First-principles data

[LAK on r2SCAN geometries] amorphous InGaZnO4, In atom (bonded to 6 O; 3.95 Å from the defect) at interstitial H (charge -1; as a hydroxyl; nearest metals Zn at 2.4 Å, Zn at 2.6 Å, In at 2.8 Å, In at 2.8 Å and In at 2.9 Å) (remark: such values missed their lab check, which had only other elements; a learned potential made the glass; it may ionize in a larger cell; metals trap two of the electrons, and in HSE06 such forms are almost never as stable as charge +1): quadrupole coupling C_Q of ¹¹⁵In = 238 MHz